Computed values

Within LAK on r2SCAN geometries, a Ga atom (bonded to 4 O; 3.91 Å from the defect) at interstitial H (charge +1; as a hydroxyl; nearest metals In at 2.6 Å, Zn at 2.7 Å, Zn at 2.7 Å, Zn at 2.7 Å and Ga at 3.3 Å) in low-density amorphous InGaZnO4 (5.24 g/cm³) (remark: such values missed their lab check; a learned potential made the glass) is found to have a quadrupole coupling C_Q of ⁷¹Ga of 13.7 MHz.